compound & theory & remark & result \\
\hline
glassy Fe-P-Ta (18 at.% P and 7 at.% Ta, balance Fe) & r2SCAN & a learned potential made the glass & volumetric mass density 8.150 g/cm³; mean coordination number ⟨r⟩ 12.3; mean bond length ⟨d⟩ 2.594 Å; formation energy relative to the pure elements -0.103 eV per atom \\
amorphous As25Se75 & r2SCAN+rVV10 & a learned potential made the glass & volumetric mass density 4.306 g/cm³; Young's modulus 12.7 GPa; mean coordination number ⟨r⟩ 2.25; mean bond length ⟨d⟩ 2.402 Å; formation energy relative to the pure elements 0.00923 eV per atom \\
indium gallium tin zinc oxide glass (In0.72Ga0.12Sn0.09Zn0.07O1.51) & r2SCAN with HSE06's shift & a learned potential made the glass & refractive index at 633 nm 2.105 \\
silicon tantalum hafnium oxide glass (Si0.37Ta0.34Hf0.29O2.17) & r2SCAN+rVV10 & a learned potential made the glass & volumetric mass density 5.833 g/cm³; Young's modulus 80.8 GPa; mean number of nearest neighbours around a cation 4.98; mean bond length ⟨d⟩ 1.884 Å; formation energy relative to the pure elements -3.16 eV per atom \\
amorphous Al53Si47 oxynitride with 26% N & r2SCAN+rVV10 & a learned potential made the glass & volumetric mass density 2.940 g/cm³; Young's modulus 150 GPa; mean number of nearest neighbours around a cation 4.23; mean bond length ⟨d⟩ 1.758 Å; formation energy relative to the pure elements -2.54 eV per atom \\
lanthanum silicon zirconium scandium oxide glass (La0.49Si0.23Zr0.16Sc0.12O1.695) & r2SCAN with HSE06's shift & a learned potential made the glass & calculated Tauc gap 5.49 eV; refractive index at 633 nm 1.967 \\
amorphous C45Si39B16 at 2.474 g/cm³ & r2SCAN & a learned potential made the glass & DC dielectric constant 11.6 \\
aluminum boron sodium germanium oxide glass (Al0.53B0.28Na0.14Ge0.05O1.385) & r2SCAN & a learned potential made the glass & DC dielectric constant 6.87 \\
Ge-S-As-Te glass (27 at.% S, 22 at.% As and 9 at.% Te, balance Ge) & r2SCAN with HSE06's shift & a learned potential made the glass & refractive index at 1550 nm 3.641 \\
glassy Ta-Si-Pt (16 at.% Si and 13 at.% Pt, balance Ta) & r2SCAN & a learned potential made the glass & volumetric mass density 15.27 g/cm³; mean coordination number ⟨r⟩ 12.4; mean bond length ⟨d⟩ 2.904 Å; formation energy relative to the pure elements -0.251 eV per atom \\
zirconium aluminum niobium yttrium oxide glass (Zr0.36Al0.26Nb0.23Y0.15O1.91) & r2SCAN with HSE06's shift & a learned potential made the glass & calculated Tauc gap 4.53 eV; refractive index at 633 nm 2.077 \\
glassy Co4Hf & r2SCAN & a learned potential made the glass & volumetric mass density 10.74 g/cm³; mean coordination number ⟨r⟩ 12.5; mean bond length ⟨d⟩ 2.632 Å; formation energy relative to the pure elements -0.0582 eV per atom \\
zirconium lanthanum oxide glass (Zr0.65La0.35O1.825) & r2SCAN with HSE06's shift & a learned potential made the glass & calculated Tauc gap 5.18 eV; refractive index at 633 nm 2.138 \\
lanthanum aluminum hafnium oxide glass (La0.47Al0.28Hf0.25O1.625) & r2SCAN+rVV10 & a learned potential made the glass & volumetric mass density 6.306 g/cm³; Young's modulus 99.0 GPa; mean number of nearest neighbours around a cation 5.97; mean bond length ⟨d⟩ 2.257 Å; formation energy relative to the pure elements -3.62 eV per atom \\
amorphous Bi21La19W11Te49 oxide & r2SCAN+rVV10 & a learned potential made the glass & volumetric mass density 6.359 g/cm³; Young's modulus 45.3 GPa; mean number of nearest neighbours around a cation 5.04; mean bond length ⟨d⟩ 2.193 Å; formation energy relative to the pure elements -1.83 eV per atom \\
amorphous In94Zn6 oxide & r2SCAN+rVV10 & a learned potential made the glass & volumetric mass density 6.791 g/cm³; Young's modulus 109 GPa; mean number of nearest neighbours around a cation 5.49; mean bond length ⟨d⟩ 2.152 Å; formation energy relative to the pure elements -1.76 eV per atom \\
indium zinc tin zirconium oxide glass (In0.47Zn0.26Sn0.17Zr0.1O1.505) & r2SCAN with HSE06's shift & a learned potential made the glass & refractive index at 633 nm 2.108 \\
As-Te-Sb-Se glass (27 at.% Te, 21 at.% Sb and 14 at.% Se, balance As) & r2SCAN+rVV10 & a learned potential made the glass & volumetric mass density 5.323 g/cm³; Young's modulus 20.2 GPa; mean coordination number ⟨r⟩ 2.68; mean bond length ⟨d⟩ 2.657 Å; formation energy relative to the pure elements 0.0375 eV per atom \\
hafnium yttrium tantalum titanium oxide glass (Hf0.52Y0.24Ta0.13Ti0.11O1.945) & r2SCAN & a learned potential made the glass & DC dielectric constant 19.0 \\
Te-Ge-Se glass (35 at.% Ge and 19 at.% Se, balance Te) & r2SCAN & a learned potential made the glass & DC dielectric constant 19.9 \\
Si32.9Al9.3O13.9N43.9 glass & r2SCAN & a learned potential made the glass & DC dielectric constant 8.24 \\
amorphous Sb25As5Te45Se25 & r2SCAN+rVV10 & a learned potential made the glass & volumetric mass density 5.518 g/cm³; Young's modulus 17.6 GPa; mean coordination number ⟨r⟩ 2.50; mean bond length ⟨d⟩ 2.752 Å; formation energy relative to the pure elements -0.0280 eV per atom \\
Se-As glass (34 at.% As, balance Se) & r2SCAN+rVV10 & a learned potential made the glass & volumetric mass density 4.346 g/cm³; Young's modulus 13.6 GPa; mean coordination number ⟨r⟩ 2.34; mean bond length ⟨d⟩ 2.418 Å; formation energy relative to the pure elements -0.0188 eV per atom \\
Zr29Hf3.5La2.1O60.2N5.2 glass & r2SCAN with HSE06's shift & a learned potential made the glass & calculated Tauc gap 4.05 eV; refractive index at 633 nm 2.240 \\
hafnium aluminum silicon titanium oxide glass (Hf0.57Al0.31Si0.06Ti0.06O1.845) & r2SCAN+rVV10 & a learned potential made the glass & volumetric mass density 7.150 g/cm³; Young's modulus 150 GPa; mean number of nearest neighbours around a cation 5.69; mean bond length ⟨d⟩ 2.006 Å; formation energy relative to the pure elements -3.50 eV per atom \\
tin zinc silicon oxide glass (Sn0.56Zn0.32Si0.12O1.68) & r2SCAN with HSE06's shift & a learned potential made the glass & refractive index at 633 nm 1.985 \\
Se-Ge-S glass (40 at.% Ge and 8 at.% S, balance Se) & r2SCAN+rVV10 & a learned potential made the glass & volumetric mass density 4.327 g/cm³; Young's modulus 23.7 GPa; mean coordination number ⟨r⟩ 2.74; mean bond length ⟨d⟩ 2.392 Å; formation energy relative to the pure elements -0.185 eV per atom \\
tin gallium oxide glass (Sn0.71Ga0.29O1.855) & r2SCAN with HSE06's shift & a learned potential made the glass & refractive index at 633 nm 2.031 \\
amorphous Zr58Hf42 oxide & r2SCAN & a learned potential made the glass & DC dielectric constant 23.3 \\
silicon magnesium oxide glass (Si0.53Mg0.47O1.53) & r2SCAN & a learned potential made the glass & calculated bandgap energy with band tails included 4.31 eV \\
silicon boron magnesium oxide glass (Si0.61B0.26Mg0.13O1.74) & r2SCAN & a learned potential made the glass & DC dielectric constant 4.35 \\
silicon strontium aluminum oxide glass (Si0.59Sr0.23Al0.18O1.68) & r2SCAN with HSE06's shift & a learned potential made the glass & calculated Tauc gap 6.51 eV; refractive index at 633 nm 1.557 \\